We ran r²SCAN+rVV10 on TiF4 adsorbed on amorphous Al2O3 with 7.2 OH per nm² (coverage 0.90 per nm², intact) (remark: not checked against measurements; partly dissociated, with a bond stretched by over 18%; one small patch, and a learned potential made the glass; the surface is metastable, as it has a lower form; a bond of the surface opens) and found that its adsorption energy (negative if bound) is -1.87 eV.
We ran RPA@PBEsol//r²SCAN+rVV10 on AlMe2Cl adsorbed on bare Mo(110) (coverage 0.89 per nm², intact) (remark: not checked against measurements; counts from the monomer, though the vapour can be largely dimers; at best metastable, as a reacted form is lower in r2SCAN+rVV10) and found that its adsorption energy (negative if bound) is -1.76 eV.